{"formula": "Y3RuO6", "sg": "R-3", "xc": "r2SCAN meta-GGA", "r²SCAN fraction of the positive part of CTE(300 K) compensated by modes with γi < 0 [%]": 0.00, "direction-averaged CLTE at room temperature (full QHA with r2SCAN) [10⁻⁶/K]": 9.1}
{"formula": "YTa3O9", "sg": "P21/m", "xc": "r2SCAN meta-GGA", "r²SCAN fraction of the positive part of CTE(300 K) compensated by modes with γi < 0 [%]": 0.00, "direction-averaged CLTE at room temperature (full QHA with r2SCAN) [10⁻⁶/K]": 6.4}